We ran PBE+U on NaV2F6 in No. 12 (remark: the magnetic order is undecided) and found that its largest atomic moment is 1.90 μB, its magnetisation is 0.47 T and its lead of parallel spins over the best other order is 0.0 meV per magnetic atom.
We ran r2SCAN+U on FeIrF6 in No. 148 and found that its largest atomic moment is 4.03 μB, its magnetisation is 0.59 T and its lead of parallel spins over the best other order is 1 meV per magnetic atom.